Calculated properties

When a substitutional nitrogen impurity at the oxygen site neighboring a substitutional scandium impurity at the hafnium site in o-hafnium oxide [Pca2₁] (charge +3, spin 1/2, on the O site with 3 Hf at a mean 2.10 Å, about C1 symmetry, nucleus: O with 1 N at 1.35 Å, 1 Sc at 2.27 Å and 2 Hf at 2.30 to 2.43 Å, 1.35 Å from the atom with the most spin) is calculated with HSE06 (remark: the electron may be partly the host's own), the p-projected spin magnetization within the atom's PAW sphere is 0.108 electrons. We ran r²SCAN+rVV10 on the band of the Hf-N stretch of N bonded to two C and Hf (mixed with the rock of CH3 bonded to C; rock of CH3 bonded to N; the higher in wavenumber of 2 such; 2 modes per cell) at the reacting site after the step N-H* + Hf(NEtMe)4 → N-Hf(NEtMe)3* + HNEtMe on α-cristobalite SiO2(101) with 4.9 NH2 per nm² (1.6 nm² cell) (remark: such values missed their lab check in r2SCAN+rVV10; one of several forms of this termination; the product may have lower forms) and found that its harmonic wave number of the lowest-energy mode in the band is 564 cm^-1, its harmonic frequency ω of the band's highest-frequency mode is 571 cm^-1, its band position in the harmonic approximation with the electric vector perpendicular to the surface is 571 cm^-1 and its harmonic vibrational wavenumber for polarisation in the surface plane is 566 cm^-1.